Q: What does HSE06 with spin–orbit coupling give for electrons in GeSb2Te4 (R3m)?
A: The S (300 K, doping 1e+18 cm⁻³) is 11 μV/K, the S (300 K, doping 1e+19 cm⁻³) is -25 μV/K, the S (300 K, doping 1e+20 cm⁻³) is -20 μV/K and the S (300 K, doping 1e+21 cm⁻³) is -60 μV/K.